First-principles data

compound & system & theory & remark & result \\
\hline
Rh(111) with adsorbed SiCl$_{2}$ and no other surface species or termination layer & coverage 1.01 × 10¹⁴ cm⁻², molecular state & r2SCAN+rVV10 & at best metastable, as a reacted form is lower in r2SCAN+rVV10 & net Bader charge on the adsorbate 0.61 e; work function change on adsorption 0.08 eV \\
flake-C13 adsorbed on Mo(321) & flake-C13: three fused rings of six bare carbon atoms, around one that they share & rev-vdW-DF2 & - & net Bader charge on the adsorbate -4.16 e; work function change on adsorption (one adsorbate per 1.67 nm²) 0.24 eV; highest harmonic wavenumber of the adsorbate 1338 cm-1 \\
CoCp2 adsorbed on Si(100)-(2×1), with one H on each dimer atom & coverage 0.85 per nm², intact & r2SCAN+rVV10 & the gap nearly closes, so it's sensitive to the cell and method & net Bader charge on the adsorbate 0.12 e; vacuum level shift on adsorption -0.62 eV; magnitude of the adsorbate's Hirshfeld spin moment 0.84 μB \\
SiH$_{2}$ adsorbed on the amorphous Al$_{2}$O$_{3}$ surface carrying 7.2 OH per square nanometre & coverage 0.90 × 10¹⁴ cm⁻², molecular state & r2SCAN+rVV10 & one small patch, and a learned potential made the glass; the surface is metastable, as it has a lower form; at best metastable, as a reacted form is lower in r2SCAN+rVV10; a bond of the surface opens & net Bader charge on the adsorbate 0.10 e; vacuum level shift on adsorption -0.07 eV \\
MoF on the Si-terminated (110) surface of Mo$_{3}$Si & - & rev-vdW-DF2 & - & net Bader charge on the adsorbate 0.10 e; work function change on adsorption (one adsorbate per 1.35 nm²) 0.42 eV; highest harmonic wavenumber of the adsorbate 604 cm-1 \\
2-butyne adsorbed on bare Cu(111) & coverage 1.14 × 10¹⁴ cm⁻², molecular state & r2SCAN+rVV10 & - & net Bader charge on the adsorbate -0.63 e; work function change on adsorption -0.81 eV \\
hexafluorobutadiene adsorbed on hydroxylated wurtzite ZnO(10-10), with 3.0 terminal OH, 3.0 bridging OH and 3.0 H2O per nm² & coverage 0.75 × 10¹⁴ cm⁻², molecular state & r2SCAN+rVV10 & at best metastable, as a reacted form is lower in r2SCAN+rVV10 & net Bader charge on the adsorbate -0.03 e; vacuum level shift on adsorption -0.07 eV \\
EtOH adsorbed on amorphous HfO2 with 6.7 OH per nm² & coverage 0.84 × 10¹⁴ cm⁻², molecular state & r2SCAN+rVV10 & one small patch, and a learned potential made the glass & net Bader charge on the adsorbate 0.01 e; vacuum level shift on adsorption -0.17 eV \\
adsorbed SiCl$_{2}$N(C(CH$_{3}$)(NCH(CH$_{3}$)$_{2}$))(CH(CH$_{3}$)$_{2}$) on the silicon-terminated (111) surface of NiSi$_{2}$ & - & rev-vdW-DF2 & - & net Bader charge on the adsorbate -0.49 e; work function change on adsorption (one adsorbate per 1.54 nm²) -1.00 eV; highest harmonic wavenumber of the adsorbate 3134 cm-1 \\
CH$_{3}$CH(CH)CH$_{3}$/CoAl(110) with mixed Al/Co termination & - & rev-vdW-DF2 & some starts fell apart, so it may be short-lived & net Bader charge on the adsorbate -0.65 e; work function change on adsorption (one adsorbate per 0.91 nm²) -0.74 eV; highest harmonic wavenumber of the adsorbate 3007 cm-1 \\
HfCl$_{4}$ adsorbed at the bare (110) facet of InP & coverage 0.68 × 10¹⁴ cm⁻², molecular state & r2SCAN+rVV10 & - & net Bader charge on the adsorbate -0.29 e; vacuum level shift on adsorption 0.45 eV \\
Ti(N(CH3)2)Cl2 adsorbed on Si-terminated C54-TiSi2(111) & - & rev-vdW-DF2 & - & net Bader charge on the adsorbate -0.26 e; work function change on adsorption (one adsorbate per 1.36 nm²) -0.23 eV; highest harmonic wavenumber of the adsorbate 3031 cm-1 \\
trisilylamine adsorbed on TiN(111), with a full layer of O in the places of the next N & coverage 1.08 × 10¹⁴ cm⁻², molecular state & r2SCAN+rVV10 & an idealized termination & net Bader charge on the adsorbate 0.04 e; work function change on adsorption 0.06 eV \\
cyclic adsorbate cyclo[C(C)CCHCHCH] on an Ir(111) slab & - & rev-vdW-DF2 & - & net Bader charge on the adsorbate -0.56 e; work function change on adsorption (one adsorbate per 1.03 nm²) -0.69 eV; highest harmonic wavenumber of the adsorbate 3136 cm-1 \\
BCl adsorbed on Ru(0001) & - & rev-vdW-DF2 & - & net Bader charge on the adsorbate -0.08 e; work function change on adsorption (one adsorbate per 1.02 nm²) 0.14 eV; highest harmonic wavenumber of the adsorbate 860 cm-1 \\
adsorbed GeH$_{4}$ on clean CoSi$_{2}$(111) with a Si–Co–Si triple layer as the outermost layer & coverage 0.91 × 10¹⁴ cm⁻², molecular state & r2SCAN+rVV10 & at best metastable, as a reacted form is lower in r2SCAN+rVV10 & net Bader charge on the adsorbate -0.02 e; work function change on adsorption -0.06 eV \\